Task: estimate the r2SCAN result for Co2MnAl [P4/mmm, #123].
Answer: unscreened free-electron (Drude) plasma energy 3.37 eV, minimum principal-axis bare plasma energy ħω_p,min 3.27 eV, ħω of the lowest plasmon 17.90 eV, absorptance averaged over the solar spectrum in the opaque limit 48 %, T_vis of a 10 nm film 24 % and hyperbolic window width 0.00 eV

Q: What does r²SCAN + SOC give for Cs2AgYCl6 [Fm-3m, #225]?
A: The valence-band spin-splitting energy is 0.00 meV, the spin-splitting parameter α of the valence band is 0.00 eV Å, the energy separation of the spin-split conduction bands is 0.00 meV and the k-linear conduction-band spin-splitting coefficient is 0.00 eV Å.

Task: estimate the r²SCAN shifted to the HSE06 gap result for SrNbO2N [I4cm, #108].
Answer: energy at which direct absorption first reaches 1 per micrometre 3.81 eV, theoretical offset of the absorption onset above the band gap 1.07 eV, energy at which direct absorption first reaches 10 per micrometre 4.52 eV, direct absorption coefficient at 589 nm 0.00 per μm and ideal solar cell efficiency for a 0.5 μm thick absorber with direct absorption only 1.3 %

Task: estimate the r²SCAN+U+rVV10 result for VSe2F5 [P-1, #2].
Answer: elastic stiffness constant C45 0.4 GPa, elastic stiffness constant C46 -0.3 GPa and elastic stiffness constant C56 15.7 GPa